First-principles data

Crystal & Space group & System & Functional & Result \\
\hline
ordered Rb₀.₅Na₀.₅ScS₂ & P6̄m2 & - & HSE06 & energy of formation -1.91 eV per atom \\
Cu4 Nb1 Ru1 & F4̄3m & - & r2SCAN & density of states within about 0.2 eV of the Fermi level 0.564 states/eV per atom; shear modulus (Hill average) 80.92 GPa; Young's modulus (Hill average) 215.4 GPa; elastic constant C11 352.1 GPa; elastic constant C12 142.5 GPa; elastic constant C44 68.00 GPa \\
Rh6 Sb1 Ta1 & P4/mmm & -2.4% uniaxial strain along [110] & r2SCAN & calculated band gap 0.00 eV \\
Ag1 Cr1 Rh6 & P4/mmm & - & AM05 & calculated band gap 0.00 eV \\
ordered GaTa₀.₂₅Nb₀.₇₅O₄ & C2 & -3.6% uniaxial strain along [001], other dimensions held & HSE06 & calculated band gap 4.96 eV \\
WC-type VC & - & - & r2SCAN & bulk modulus 287 GPa \\
BaGa2GeO6 & R3 & R3 order with 33% unlike pairs & MACE-MPA-0 (machine-learned potential) & energy of formation -2.11 eV per atom \\
Cr1 Pt12 Zn3 & P4/mmm & - & HSE06 & calculated band gap 0.00 eV \\